Computed values

compound & symmetry & functional & average nearest-neighbor distance at the 6-coordinate Sb site [angstrom] \\
\hline
monoclinic TaSbO5 & #10 & PBEsol & 1.979 \\
monoclinic TaNb3As2Sb2 & #8 & PBEsol & 2.788 \\